- CuIn3Sb2Te2 [P-4m2]: HSE06 with spin-orbit coupling linear spin-splitting coefficient at the conduction band minimum (HSE06) 0.22 eV Å, Rashba contribution to the spin texture at the conduction band edge (HSE06) 0.00 %, HSE06 single-axis weight of the spin polarisation at the bottom of the conduction band 50 %, overall uniaxial spin fraction at the conduction band minimum in HSE06 50 %, valley splitting Δ_v of the valence band edge at the HSE06 level 0.000 meV, difference between the minimum direct gap and the fundamental gap (HSE06+SOC) 0.00 eV